Task: estimate the ωB97M-V//ωB97X-D3(BJ) result for the gas-phase dissociation SnH(NMe2)⁺ → SnH + NMe2⁺ (remark: not checked against measurements; a ground state's spin is unsure; the ion is taken intact, though it has a lower isomer).
Answer: dissociation energy at 0 K 3.74 eV